Simulation summary

Q: What does HSE06 (relaxed in HSE06) give for interstitial H in amorphous In2O3 (in cells of 150 atoms) (E_F at CBM, ½H2 as reference state, 150-atom structure no. 4) (remark: a learned potential made the glass; not checked against measurements; includes a lasting rearrangement of the glass)?
A: The energy of formation at the most favourable site as a hydroxyl group with two neighbouring trapped electrons (charge -1) is 0.13 eV.

Task: estimate the CCSD(T)//ωB97X-D3(BJ) result for the gas-phase dissociative ionization e⁻ + TeMe(NiPr2) → TeMe + NiPr2⁺ (rearranged) + 2 e⁻ (remark: not checked against measurements).
Answer: thermodynamic threshold energy at 0 K 6.40 eV

Q: What does PBE0-D3(BJ)/SMD//B3LYP-D4 with 12 explicit outer waters give for the aqueous-phase conversion of [Mo(H2O)6]³⁺ to [Mo(C3H2O4)(H2O)4]⁺ by uptake of C3H2O4²⁻ and loss of 2 H2O (ligand, in any protonation state: malonate) (remark: the same calculation in ωB97M-V/SMD missed its lab check; the method's mean absolute error on like measurements is 3.3 log units)?
A: The lg K for complex formation at 25 °C is 17.7.

Q: What does a mean-field microkinetic model on rev-vdW-DF2 (worse than guessing on published processes) give for the thermal ALD cycle Pt(CH3)2(CO)2 / purge / H2O / purge for Pt on Pt(111) (doses: 10 Pa for 2 s then 100 Pa for 10 s, with 5 s purges) (remark: this model missed its lab check; the model has no sink for the precursor's carbon, so any that stays limits growth; saturation is unsure, as dense layers rebuild the surface; self-limited growth)?
A: The net Pt growth per cycle at 400 °C is 5.1 atoms/nm².